formula & symmetry & method & theoretical smallest valence-to-conduction band separation at the same k-point [eV] \\
\hline
magnesium tetraphosphide & P2$_1$/c & r2SCAN+rVV10 & 0.84 \\